{"formula": "bare Co(0001) surface", "case": "ordered monolayer of the carboxylic acid C9H18O2 (R-COOH → RCOO* + ½ H2, R = octyl), grafting density 5.44 molecules/nm², 2 per simulation cell", "xc": "optB88-vdW on rev-vdW-DF2 geometries", "remark": "not checked against measurements; uncertain by about 0.2 μB", "adsorption-induced change in the spin magnetic moment of the ferromagnetic slab [μB per molecule]": -0.1}